formula  system  functional  remark  result
interstitial H in amorphous In-Ga-Zn oxide (In:Ga:Zn = 1:1:4)  mean over sites  DD-PBE0  a learned potential made the glass; not checked against measurements; leaves out levels buried in the valence band, so may be too shallow; some of its traps are shallow in r2SCAN, and may ionise in a larger cell  filled Kohn-Sham defect level relative to the conduction band minimum (charge -1, as a hydroxyl beside two trapped electrons) -1.67 eV
an O vacancy in amorphous In-Ga-Zn oxide (In:Ga:Zn = 2:1:3)  162-atom sample no. 4, Fermi level at the conduction band minimum, against ½O2  HISS  a learned potential made the glass; not checked against measurements; corrected for the glass's own relaxation  ΔEf of the most stable configuration among the sites, q = +2 2.05 eV
H-terminated Ge(110) except at the reaction site  reaction SiH2Cl* + H* → SiH2* + HCl(g) (elimination from an adsorbed fragment; the group's Cl leaves with the other site's H) at two bonded surface atoms (Ge-SiH2Cl and Ge-H), periodic surface cell, 1.36 nm²  r2SCAN+rVV10  not checked against measurements  reaction energy to separated products at the most favorable site found 2.42 eV
third transition state in the aqueous cleavage of the Si-O bond of Si(OSiH3)(OH)2-OSiH3 (a cluster model of SiO2) by HF2⁻ with NH4⁺  3 further explicit waters, etchant at 1 mol/L, its parts already together, associative path; at this point: Si-O breaks  B3LYP-D4/C-PCM  -  Si–O distance to the leaving group 2.255 Å; imaginary frequency magnitude 127 cm^-1